First-principles data

Ga3O3N (space group R-3m, rhombohedral) / GGA-PBEsol / elastic shear modulus: 101 GPa / Young's modulus of elasticity: 260 GPa
RhAgK2I6 (space group P-3m1, trigonal) / an independent-particle absorption spectrum (r2SCAN+rVV10, shifted to HSE06's gap) / calculated offset of the absorption edge above E_g: 0.18 eV / refractive-index anisotropy at 589 nm: 0.117 / real part of the complex refractive index at 589 nm: 2.53
8H-zinc(II) sulfide (space group P6_3mc, hexagonal) / Boltzmann equation in the hybrid HSE06 / wave-like tunneling fraction of κ_L at 300 K from the Boltzmann transport equation with HSE06: 1.35 % / HSE06 Boltzmann-transport lattice thermal conductivity anisotropy (highest/lowest direction) at 300 K: 1.35 / HSE06-BTE average phonon linewidth normalized by frequency at 300 K: 1.93 % / average lattice thermal conductivity at 300 K (HSE06): 28.7 W m⁻¹ K⁻¹ [lab value: ZnS (phase not stated): thermal conductivity = 27 W/(m K) (grade ZnS(m))]
Co5Ti4Mg (space group P4/mmm, tetragonal), (001) surface plane / r²SCAN / specific surface energy: 1.54 J m⁻²
Pb2VO2(SeO3)2Cl (space group P21) / r2SCAN+rVV10 / ρ_calc: 6.05 g/cm3 / energy relative to the most stable decomposition products: -6 meV/atom / atomization energy per atom: 4.42 eV/atom [lab value: Pb2VO2(SeO3)2Cl (monoclinic): density = 5.926 g/cm³ (calculated from X-ray cell)]
C15 HfW2 (space group Fd-3m), (331) surface / r²SCAN / specific surface energy: 3.41 J m⁻²
FeBa2TlO5 (space group Ima2, orthorhombic) / r2SCAN+U / max. atomic moment: 3.65 μB / magnetisation μ_0M: 0.00 T / FM stabilisation energy against the most favourable competing order: -154 meV per magnetic atom
Be4CdTe5 (space group I-4, tetragonal), temperature: 900, bands: hse06, carriers: electrons, doping: 19 / AMSET without the carriers' screening of phonons (r2SCAN's bands fitted to HSE06's, with spin-orbit coupling) / AMSET thermopower at n = 10¹⁹ cm⁻³ and T = 900 K: -461 μV/K / n-type PF_max at 900 K calculated with AMSET: 27.3 μW/(cm K²) / maximum n-type power factor along the best axis at 900 K (AMSET): 32.9 μW/(cm K²) / AMSET n-type PF_best/PF_worst at 900 K and the optimal doping for the best axis: 1.4 / peak dimensionless figure of merit for electron carriers at 900 K with an assumed phonon thermal conductivity κ_ph: 1.35
rhombohedral ULu6O12 / HSE / calculated VBM–CBM gap: 3.84 eV
orthorhombic tellurium(VI) fluoride, (110) surface plane / r2SCAN+rVV10 / specific surface energy: 0.13 J m⁻²
Mg4ZnSe5 (space group R3m) / G0W0 from r2SCAN (with r2SCAN's spin-orbit coupling added) / calculated lowest direct G₀W₀ quasiparticle gap including SOC: 3.47 eV / calculated energy difference between the lowest direct and fundamental quasiparticle gaps (G₀W₀ including spin–orbit coupling): 0.00 eV
ScSbS3 (space group P2_1/m, monoclinic) / Boltzmann equation in r2SCAN+rVV10 / relative coherence contribution to the lattice thermal conductivity at 300 K (BTE, r2SCAN): 3.67 % / anisotropy factor κ_lat(max)/κ_lat(min) at T = 300 K from the BTE with the r2SCAN meta-GGA: 6.67 / lowest principal lattice thermal conductivity at 300 K from the phonon Boltzmann equation with r2SCAN force constants: 1.31 W m⁻¹ K⁻¹ / average phonon linewidth-to-frequency ratio at 300 K from the Boltzmann transport equation with r2SCAN: 1.67 % / direction-averaged lattice thermal conductivity κ_L at 300 K from dispersion-corrected r2SCAN: 5.22 W m⁻¹ K⁻¹
Sr3Al2O6 (space group I4/mmm) / HSE / atomic volume: 12.8 Å^3/atom
Bi2AsSe (space group R-3m, rhombohedral) / r2SCAN+rVV10 / atomic volume: 27.2 Å^3/atom
Hg2Sr3 (space group P4/mbm, tetragonal) / r²SCAN / 555 nm reflectivity contrast between light polarizations: 3 points
Zn3HgTe4 (space group I-42m, tetragonal) / r2SCAN+rVV10 / heat of formation: -0.44 eV/atom
ScCuBaTe3 (space group Cmcm, orthorhombic) / r²SCAN / ρ_calc: 5.88 g/cm3 / energy relative to the most stable decomposition products: -23 meV/atom / atomization energy per atom: 4.16 eV/atom
DyCuOSe (space group P4/nmm) / r2SCAN+rVV10 / bulk elastic modulus: 98 GPa
TaWMo (space group Fmm2) / r2SCAN, with independent particles / k_film(193 nm): 3.27 / film refractive index at 193 nm: 1.48 / layer thickness d (OD = 3, λ = 193 nm): 32 nm
PZT 75/25 (space group I4mm, tetragonal) / r²SCAN / calculated VBM–CBM gap: 2.71 eV
Zn2TeSe (space group R3m), temperature: 300 / Boltzmann equation in PBEsol / average lattice thermal conductivity at 300 K from the Boltzmann transport equation (PBEsol): 11.01 W m⁻¹ K⁻¹ / PBEsol Boltzmann-transport lattice thermal conductivity κ_l along the lowest-κ direction at 300 K: 10.47 W m⁻¹ K⁻¹ / lattice thermal conductivity anisotropy κ_max/κ_min at 300 K (PBEsol, BTE): 1.08 / mean relative phonon linewidth at 300 K (BTE, PBEsol): 1.16 % / ratio of off-diagonal to total phonon thermal conductivity at 300 K in a PBEsol BTE calculation: 0.71 %
ThSmN2 (space group R-3m, rhombohedral) / GGA-PBEsol / Hubbard-I f-to-conduction-band excitation energy: 5.1 eV
La4CO3 (space group Cmmm, orthorhombic) / r²SCAN / width of the spectral range with hyperbolic behavior: 0.00 eV / metric chroma (C*): 17 / L* value: 56.7 / a* (+ red, − green): -2 / b* value: 17 / minimum plasma energy over polarizations: 4.63 eV
ScCe6O12 (space group R-3, rhombohedral) / r²SCAN / elastic shear modulus: 66 GPa / Young's modulus of elasticity: 172 GPa
Sr5BaO6 (space group C2/m, monoclinic) / r2SCAN+rVV10 / atomic volume: 17.6 Å^3/atom
chalcopyrite zinc germanium diarsenide (space group I-42d, tetragonal) / AMSET (on HSE06's bands) / electron mobility (μ_e) in the PD: 10317.6 cm2/V·s / hole drift mobility in the photodiode: 685.9 cm2/V·s
KRbSbF5 (space group Cmcm, orthorhombic) / HSEsol / net magnetic moment μ: 0.00 μB per atom
In7Ba2Ge (space group P-4m2, tetragonal) / linear response in r2SCAN / r2SCAN electron-phonon coupling strength: 0.44
antimony selenide bromide (space group Pnma, orthorhombic) / HSE06+D3 / atomic volume: 27.1 Å^3/atom
SnAl2Te (space group I-42d, tetragonal) / HSE06+D3 / heat of formation: -0.10 eV/atom
Zn2TeS (space group I-42d, tetragonal) / r²SCAN / r2SCAN electronic dielectric constant: 6.76
La4P3S (space group Cmmm) / r²SCAN / heat of formation: -2.03 eV/atom